Simulation summary

Q: What does Boltzmann equation in PET-MAD, on a structure that the potential relaxed and DFT didn't give for AgMgP (F-43m) (temperature: 300)?
A: The relative weight of the Wigner coherence term in κ_lat at 300 K (BTE with an ML interatomic potential) is 2.69 %, the fraction of the scattering of heat-carrying phonons arising from four-phonon (4ph) processes at 300 K in a Boltzmann transport calculation with a machine learning interatomic potential (MLIP) is 22.7 %, the κ-weighted median phonon MFP (MLIP, BTE, 300 K) is 72.9 nm, the a-axis lattice thermal conductivity at 300 K (BTE, machine-learned potential) is 4.37 W/mK, the BTE-calculated LTC along the b axis at 300 K using a machine-learning force field (MLFF) is 4.37 W/mK and the c-axis lattice thermal conductivity at 300 K from the Boltzmann transport equation with a machine-learned potential is 4.37 W/mK.

Task: estimate the Boltzmann equation in PET-MAD, on a structure that the potential relaxed and DFT didn't result for CuLaO2 (R-3m) (temperature: 300, grain: 20).
Answer: relative weight of the Wigner coherence term in κ_lat at 300 K (BTE with an ML interatomic potential) 0.86 %, fraction of the scattering of heat-carrying phonons arising from four-phonon (4ph) processes at 300 K in a Boltzmann transport calculation with a machine learning interatomic potential (MLIP) 20.1 %, κ-weighted median phonon MFP (MLIP, BTE, 300 K) 153.6 nm, a-axis lattice thermal conductivity at 300 K (BTE, machine-learned potential) 13.84 W/mK, BTE-calculated LTC along the b axis at 300 K using a machine-learning force field (MLFF) 13.84 W/mK and c-axis lattice thermal conductivity at 300 K from the Boltzmann transport equation with a machine-learned potential 15.81 W/mK

Task: estimate the Boltzmann equation in PET-MAD, on a structure that the potential relaxed and DFT didn't result for SnCd3Cu9Sb3S13 (R3) (temperature: 300).
Answer: relative weight of the Wigner coherence term in κ_lat at 300 K (BTE with an ML interatomic potential) 46.13 %, fraction of the scattering of heat-carrying phonons arising from four-phonon (4ph) processes at 300 K in a Boltzmann transport calculation with a machine learning interatomic potential (MLIP) 16.3 %, κ-weighted median phonon MFP (MLIP, BTE, 300 K) 14.7 nm, a-axis lattice thermal conductivity at 300 K (BTE, machine-learned potential) 0.48 W/mK, BTE-calculated LTC along the b axis at 300 K using a machine-learning force field (MLFF) 0.48 W/mK and c-axis lattice thermal conductivity at 300 K from the Boltzmann transport equation with a machine-learned potential 0.53 W/mK

Q: What does Boltzmann equation in PET-OMat, on a structure that the potential relaxed and DFT didn't give for MnPbBO4 (Pnma) (temperature: 300)?
A: The relative weight of the Wigner coherence term in κ_lat at 300 K (BTE with an ML interatomic potential) is 11.63 %, the fraction of the scattering of heat-carrying phonons arising from four-phonon (4ph) processes at 300 K in a Boltzmann transport calculation with a machine learning interatomic potential (MLIP) is 5.9 %, the κ-weighted median phonon MFP (MLIP, BTE, 300 K) is 25.1 nm, the a-axis lattice thermal conductivity at 300 K (BTE, machine-learned potential) is 1.89 W/mK, the BTE-calculated LTC along the b axis at 300 K using a machine-learning force field (MLFF) is 2.73 W/mK and the c-axis lattice thermal conductivity at 300 K from the Boltzmann transport equation with a machine-learned potential is 2.79 W/mK.

Task: estimate the Boltzmann equation in PET-MAD, on a structure that the potential relaxed and DFT didn't result for YOF (P4/n) (temperature: 300).
Answer: relative weight of the Wigner coherence term in κ_lat at 300 K (BTE with an ML interatomic potential) 14.85 %, fraction of the scattering of heat-carrying phonons arising from four-phonon (4ph) processes at 300 K in a Boltzmann transport calculation with a machine learning interatomic potential (MLIP) 4.8 %, κ-weighted median phonon MFP (MLIP, BTE, 300 K) 28.3 nm, a-axis lattice thermal conductivity at 300 K (BTE, machine-learned potential) 3.87 W/mK, BTE-calculated LTC along the b axis at 300 K using a machine-learning force field (MLFF) 3.87 W/mK and c-axis lattice thermal conductivity at 300 K from the Boltzmann transport equation with a machine-learned potential 5.33 W/mK

Task: estimate the Boltzmann equation in PET-MAD, on a structure that the potential relaxed and DFT didn't result for ThSrAs2 (I41/amd) (temperature: 300, grain: 50).
Answer: relative weight of the Wigner coherence term in κ_lat at 300 K (BTE with an ML interatomic potential) 2.82 %, fraction of the scattering of heat-carrying phonons arising from four-phonon (4ph) processes at 300 K in a Boltzmann transport calculation with a machine learning interatomic potential (MLIP) 11.6 %, κ-weighted median phonon MFP (MLIP, BTE, 300 K) 26.0 nm, a-axis lattice thermal conductivity at 300 K (BTE, machine-learned potential) 7.99 W/mK, BTE-calculated LTC along the b axis at 300 K using a machine-learning force field (MLFF) 7.99 W/mK and c-axis lattice thermal conductivity at 300 K from the Boltzmann transport equation with a machine-learned potential 4.00 W/mK

Q: What does Boltzmann equation in PET-MAD, on a structure that the potential relaxed and DFT didn't give for ZrGeO4 (I41/amd) (temperature: 300)?
A: The relative weight of the Wigner coherence term in κ_lat at 300 K (BTE with an ML interatomic potential) is 3.21 %, the fraction of the scattering of heat-carrying phonons arising from four-phonon (4ph) processes at 300 K in a Boltzmann transport calculation with a machine learning interatomic potential (MLIP) is 5.0 %, the κ-weighted median phonon MFP (MLIP, BTE, 300 K) is 37.5 nm, the a-axis lattice thermal conductivity at 300 K (BTE, machine-learned potential) is 14.30 W/mK, the BTE-calculated LTC along the b axis at 300 K using a machine-learning force field (MLFF) is 14.30 W/mK and the c-axis lattice thermal conductivity at 300 K from the Boltzmann transport equation with a machine-learned potential is 19.64 W/mK.

Task: estimate the Boltzmann equation in PET-MAD, on a structure that the potential relaxed and DFT didn't result for Hf7TeO16 (P1) (temperature: 300).
Answer: relative weight of the Wigner coherence term in κ_lat at 300 K (BTE with an ML interatomic potential) 8.12 %, fraction of the scattering of heat-carrying phonons arising from four-phonon (4ph) processes at 300 K in a Boltzmann transport calculation with a machine learning interatomic potential (MLIP) 2.9 %, κ-weighted median phonon MFP (MLIP, BTE, 300 K) 38.6 nm, a-axis lattice thermal conductivity at 300 K (BTE, machine-learned potential) 7.84 W/mK, BTE-calculated LTC along the b axis at 300 K using a machine-learning force field (MLFF) 8.41 W/mK and c-axis lattice thermal conductivity at 300 K from the Boltzmann transport equation with a machine-learned potential 5.24 W/mK

Q: What does Boltzmann equation in PET-MAD, on a structure that the potential relaxed and DFT didn't give for BeZnMg4N4 (P4/mmm) (temperature: 300, grain: 20)?
A: The relative weight of the Wigner coherence term in κ_lat at 300 K (BTE with an ML interatomic potential) is 0.82 %, the fraction of the scattering of heat-carrying phonons arising from four-phonon (4ph) processes at 300 K in a Boltzmann transport calculation with a machine learning interatomic potential (MLIP) is 4.8 %, the κ-weighted median phonon MFP (MLIP, BTE, 300 K) is 100.1 nm, the a-axis lattice thermal conductivity at 300 K (BTE, machine-learned potential) is 38.62 W/mK, the BTE-calculated LTC along the b axis at 300 K using a machine-learning force field (MLFF) is 38.62 W/mK and the c-axis lattice thermal conductivity at 300 K from the Boltzmann transport equation with a machine-learned potential is 26.13 W/mK.

Task: estimate the Boltzmann equation in PET-MAD, on a structure that the potential relaxed and DFT didn't result for ScZn2KO4 (R-3m) (temperature: 300).
Answer: relative weight of the Wigner coherence term in κ_lat at 300 K (BTE with an ML interatomic potential) 2.11 %, fraction of the scattering of heat-carrying phonons arising from four-phonon (4ph) processes at 300 K in a Boltzmann transport calculation with a machine learning interatomic potential (MLIP) 7.4 %, κ-weighted median phonon MFP (MLIP, BTE, 300 K) 26.6 nm, a-axis lattice thermal conductivity at 300 K (BTE, machine-learned potential) 17.36 W/mK, BTE-calculated LTC along the b axis at 300 K using a machine-learning force field (MLFF) 17.36 W/mK and c-axis lattice thermal conductivity at 300 K from the Boltzmann transport equation with a machine-learned potential 5.32 W/mK

Q: What does Boltzmann equation in PET-OMat, on a structure that the potential relaxed and DFT didn't give for NdNaTe2 (R-3m) (temperature: 300)?
A: The relative weight of the Wigner coherence term in κ_lat at 300 K (BTE with an ML interatomic potential) is 6.70 %, the fraction of the scattering of heat-carrying phonons arising from four-phonon (4ph) processes at 300 K in a Boltzmann transport calculation with a machine learning interatomic potential (MLIP) is 16.3 %, the κ-weighted median phonon MFP (MLIP, BTE, 300 K) is 11.7 nm, the a-axis lattice thermal conductivity at 300 K (BTE, machine-learned potential) is 1.66 W/mK, the BTE-calculated LTC along the b axis at 300 K using a machine-learning force field (MLFF) is 1.66 W/mK and the c-axis lattice thermal conductivity at 300 K from the Boltzmann transport equation with a machine-learned potential is 0.76 W/mK.

Q: What does Boltzmann equation in PET-OMat, on a structure that the potential relaxed and DFT didn't give for NiGeO3 (C2/m) (temperature: 300)?
A: The relative weight of the Wigner coherence term in κ_lat at 300 K (BTE with an ML interatomic potential) is 1.21 %, the fraction of the scattering of heat-carrying phonons arising from four-phonon (4ph) processes at 300 K in a Boltzmann transport calculation with a machine learning interatomic potential (MLIP) is 4.8 %, the κ-weighted median phonon MFP (MLIP, BTE, 300 K) is 66.9 nm, the a-axis lattice thermal conductivity at 300 K (BTE, machine-learned potential) is 9.62 W/mK, the BTE-calculated LTC along the b axis at 300 K using a machine-learning force field (MLFF) is 26.29 W/mK and the c-axis lattice thermal conductivity at 300 K from the Boltzmann transport equation with a machine-learned potential is 17.86 W/mK.

Q: What does Boltzmann equation in PET-MAD, on a structure that the potential relaxed and DFT didn't give for cubic AlN (F-43m) (temperature: 300, grain: 20)?
A: The relative weight of the Wigner coherence term in κ_lat at 300 K (BTE with an ML interatomic potential) is 0.64 %, the fraction of the scattering of heat-carrying phonons arising from four-phonon (4ph) processes at 300 K in a Boltzmann transport calculation with a machine learning interatomic potential (MLIP) is 2.3 %, the κ-weighted median phonon MFP (MLIP, BTE, 300 K) is 152.3 nm, the a-axis lattice thermal conductivity at 300 K (BTE, machine-learned potential) is 291.24 W/mK, the BTE-calculated LTC along the b axis at 300 K using a machine-learning force field (MLFF) is 291.24 W/mK and the c-axis lattice thermal conductivity at 300 K from the Boltzmann transport equation with a machine-learned potential is 291.24 W/mK.
As measured, AlN (P63mc) has a thermal conductivity of 180 W/(m K) (ceramic, sintered) and a thermal conductivity of 180 W/(m K) (substrate ceramic).

Q: What does Boltzmann equation in PET-MAD, on a structure that the potential relaxed and DFT didn't give for Nb3YO6 (P-62m) (temperature: 300)?
A: The relative weight of the Wigner coherence term in κ_lat at 300 K (BTE with an ML interatomic potential) is 0.65 %, the fraction of the scattering of heat-carrying phonons arising from four-phonon (4ph) processes at 300 K in a Boltzmann transport calculation with a machine learning interatomic potential (MLIP) is 3.1 %, the κ-weighted median phonon MFP (MLIP, BTE, 300 K) is 65.1 nm, the a-axis lattice thermal conductivity at 300 K (BTE, machine-learned potential) is 36.36 W/mK, the BTE-calculated LTC along the b axis at 300 K using a machine-learning force field (MLFF) is 36.36 W/mK and the c-axis lattice thermal conductivity at 300 K from the Boltzmann transport equation with a machine-learned potential is 16.81 W/mK.

Q: What does Boltzmann equation in PET-MAD, on a structure that the potential relaxed and DFT didn't give for Zn3P2O8 (P21/c) (temperature: 300)?
A: The relative weight of the Wigner coherence term in κ_lat at 300 K (BTE with an ML interatomic potential) is 44.00 %, the fraction of the scattering of heat-carrying phonons arising from four-phonon (4ph) processes at 300 K in a Boltzmann transport calculation with a machine learning interatomic potential (MLIP) is 11.4 %, the κ-weighted median phonon MFP (MLIP, BTE, 300 K) is 8.7 nm, the a-axis lattice thermal conductivity at 300 K (BTE, machine-learned potential) is 1.23 W/mK, the BTE-calculated LTC along the b axis at 300 K using a machine-learning force field (MLFF) is 1.28 W/mK and the c-axis lattice thermal conductivity at 300 K from the Boltzmann transport equation with a machine-learned potential is 1.47 W/mK.

Task: estimate the Boltzmann equation in PET-MAD, on a structure that the potential relaxed and DFT didn't result for KNbO2 (R3m) (temperature: 300).
Answer: relative weight of the Wigner coherence term in κ_lat at 300 K (BTE with an ML interatomic potential) 0.00 %, fraction of the scattering of heat-carrying phonons arising from four-phonon (4ph) processes at 300 K in a Boltzmann transport calculation with a machine learning interatomic potential (MLIP) 14.0 %, κ-weighted median phonon MFP (MLIP, BTE, 300 K) 35.3 nm, a-axis lattice thermal conductivity at 300 K (BTE, machine-learned potential) 36.91 W/mK, BTE-calculated LTC along the b axis at 300 K using a machine-learning force field (MLFF) 36.91 W/mK and c-axis lattice thermal conductivity at 300 K from the Boltzmann transport equation with a machine-learned potential 9.40 W/mK